Computed values

Calculations on CoAg₃ [#44] with MACE-MPA-0 (machine-learned potential) yield a volume per atom of 16 Å³/atom. Calculations on ordered Hf₀.₂₅Ti₀.₇₅N [#221] (in the HfCr₃N₄ lattice) with DFT-PBEsol yield a N(E) within ~0.2 eV of E_F of 0.387 states/eV per atom. Calculations on cubic Laves phase Pd₂Ca with DFT-PBEsol yield a volume per atom of 18 Å³/atom. Calculations on ordered SrS₀.₂₅Se₀.₇₅ [#166] (+1% [112̄0] uniaxial strain, lateral dimensions fixed) with DFT-PBE (remark: doubtful: the result may have an error that comes from the set-up or the analysis) yield an electron band mass of 0.41 m0. Calculations on a nanosheet of ordered MoSe₀.₅S₁.₅ (uniaxial Δa/a_0 = +0.8%, with a the shortest lattice vector) with DFT-PBE yield an electron band mass of 0.49 m0. Calculations on Pb₃Si₄C₅Ge₂ [#8] with DFT-PBE yield a calculated energy band gap of 0.0 eV. Calculations on PtRbCsCl₆ [#216] (under 4 GPa pressure) with DFT-PBE yield a volume per atom of 25 Å³/atom. Calculations on Si₃CO₈ [#5] with DFT-PBEsol yield a lowest ω_opt(Γ) (< 0 if imaginary) of 80.44 cm^-1 and a mean high-frequency relative permittivity of 2.591.